compound; symmetry; case; method; remark; result
NbSi2; P6222; vacancy-assisted Mg migration, Si-site species + V_Si pair, chemical-potential range cut off by elemental precipitation or spontaneous vacancies, stability against other compounds not imposed; PBEsol on r²SCAN geometries; "the same calculation in r2SCAN missed its lab check; diffusion in real samples may be far faster"; "activation energy of diffusion with equilibrium vacancies (Nb-rich) 2.57 eV; activation energy of diffusion with equilibrium vacancies (Si-rich) 3.56 eV"
Rh; Fm-3m; vacancy-assisted Ca migration, substituting for Rh, as a complex with a vacant Rh site; r²SCAN; this method missed its lab check on differences between solutes; "activation energy of diffusion with equilibrium vacancies 3.17 eV; activation energy of diffusion at a fixed vacancy concentration 1.33 eV"